Calculated properties

Crystal & Symmetry & Case & Method & Remark & Magnetic moment per atom [μ_B/atom] \\
\hline
BaCrO6SrTa & F-43m, no. 216 & P = 6 GPa & HSE06 hybrid DFT & not the ground state & 0.30 \\
S3SeVW & P3m1, no. 156 & under biaxial strain of +1% in the (0001) plane & HSE06+D3(BJ) & - & 0.17 \\
GeNiO3 & R3c, no. 161 & constrained to the NiSnO3 lattice & r2SCAN meta-GGA & - & 0.40 \\
InGdPtGe2 & I-4m2 & - & AM05+U & - & 1.43 \\